compound, space group, method, ΔH_f [eV/atom]
Li6GeSi2O9, Cmc21, DFT-r2SCAN, -2.5
CaPbBr4, P21/c, rev-vdW-DF2, -1.5
La6MgGe, Fm-3m, DFT-PBEsol, -0.2
Ba2NiTiO6, R-3m, r2SCAN+rVV10, -2.8